Calculated properties

Q: What does DFT-r2SCAN give for W at the Σ19 (331) symmetric tilt grain boundary about [1-10] in fcc Cu (sitting substitutionally on Cu positions, solute excess counted as 3.59 solute atoms per nm²)?
A: The min. W-W interatomic distance, d_min is 2.53 Å, the nearest-neighbor W-Cu distance (shortest) is 2.69 Å, the Bader charge of the W solute is 0.42 e and the extra boundary-normal displacement of the grains compared with the clean boundary (positive = expansion) is 0.09 Å.